Computed values

| compound | space group | lab value | method | result |
|---|---|---|---|---|
| Mg1 O13 P3 V3 | P21/m | - | r2SCAN+U | b-axis hole mass mh,b 2.0 m_e; effective mass of holes in the [101] direction 34 m_e |
| pyrite-type PdAs2 | - | - | r2SCAN | average partial charge on palladium by Bader partitioning -0.11 e; average partial charge on arsenic by Bader partitioning 0.06 e |
| Ce2 O3 | Ia-3 | Ce2 O3 (P-3m1): refractive index 1.95 | r2SCAN+U shifted to the HSE06 gap | long-wavelength limit of the optical refractive index n∞ 1.97; electronic part of the relative permittivity (εel) 3.86; optical constant n at 589 nm 2.03; threshold energy for direct absorption of 1 per micrometer 2.73 eV; computed absorption onset energy minus bandgap 0.34 eV; threshold energy for direct absorption of 10 per micrometer 2.86 eV |
| double perovskite Gd2MgIrO6 | - | - | r2SCAN | Gd-projected spin moment magnitude from a calculation with spin-orbit coupling 6.82 Bohr magnetons; net spin magnetisation including spin-orbit coupling 13.13 μB per formula unit |
| Al10 La1 Mn2 | Cmcm | - | r2SCAN | average partial charge on lanthanum by Bader partitioning 1.26 e; average partial charge on manganese by Bader partitioning -1.46 e; average partial charge on aluminum by Bader partitioning 0.17 e |
| CuScOS | P2221 | - | r2SCAN | energy offset between the first and second valence bands 0.00 eV |
| Cu1 Ga1 Mg2 Se4 | I-42m | - | r2SCAN shifted to the HSE06 gap | computed absorption onset energy minus bandgap 0.09 eV; threshold energy for direct absorption of 10 per micrometer 2.99 eV; α at 589 nm (direct transitions only) 0.00 per μm; maximum theoretical PV efficiency for a 0.5-micrometer-thick absorber (direct absorption only) 16.0 % |
| 4H-PbI2 | P63mc | - | r2SCAN+rVV10 | energy offset between the first and second valence bands 0.31 eV |
| Cl6 K1 Mn1 Pu1 | P-31c | - | r2SCAN+U | net magnetic moment μ 0.0 Bohr magnetons per atom |
| spinel MgCr2O4 | - | Curie-Weiss temperature -400 K | r2SCAN | Curie-Weiss temperature θCW -196 K |
| Ti3Pd4In2 | C2/m | - | r2SCAN | net magnetic moment μ 0.0 Bohr magnetons per atom |
| Sr2Mg2Bi3 | C2/m | - | r2SCAN+rVV10 | average partial charge on strontium by Bader partitioning 1.40 e; average partial charge on magnesium by Bader partitioning 1.50 e; average partial charge on bismuth by Bader partitioning -1.93 e |